Simulation summary

Compound  System  Theory  Remark  Adsorption energy with surface reaction, referenced to the gas-phase molecule (exothermic negative) [eV]
GeH2-adsorbed α-cristobalite SiO2 (101) surface, 4.9 single silanol groups/nm²  coverage 0.61 per nm², reacted: GeOH3 (with OH from the surface, on Si)  HSE06-D3//r2SCAN+rVV10  the same calculation in r2SCAN+rVV10 missed its lab check; other products may be lower  -1.04
Cl2 adsorbed on Si(110), with one H on each top Si atom  coverage 0.80 per nm², reacted: split into 2 × Cl (on Si), 1 Cl-Cl bond opened  HSE06-D3//r2SCAN+rVV10  not checked against measurements; other products may be lower  -3.13
HBr adsorbed on bare monoclinic HfO2(001)  coverage 0.95 per nm², reacted: split into Br (on Hf) and H (on O), 1 Br-H bond opened  RPBE-D3//r2SCAN+rVV10  not checked against measurements; the surface is metastable, as it has a lower form  -2.52